First-principles data

## MnCo (Pmma), +0.5% biaxial strain in the (001) plane
DFT-r2SCAN results
remark: without LO-TO splitting
highest zone-center phonon: 313 cm⁻¹

## rhombohedral ordered Ge$_{0.75}$Sn$_{0.25}$Te (R-3m)
HSEsol results
calculated band gap: 0.4 eV

## rhombohedral KNaLiSb (R3m)
HSEsol results
calculated smallest direct gap: 0.710 eV

## ZnSnAs2 (R3m)
DFT-HSE06 results
density of states within about 0.2 eV of the Fermi level: 0.015 states/eV per atom